Computed values

We ran HSE06 hybrid DFT on the complex formed by N at the O position and the Li interstitial (N_O–Liᵢ) in baddeleyite-type hafnium oxide (charge +1, spin 1/2, on the O site with 3 Hf at a mean 2.08 Å, about C1 symmetry, nucleus: Hf with 6 O at 2.05 to 2.24 Å and 1 N at 2.14 Å, 2.14 Å from the atom with the most spin) (remark: this charge is never the stable one) and found that its Voronoi spin population of the atom is 0.004 electrons and its d contribution to the site's PAW-sphere spin magnetisation is -0.001 electrons.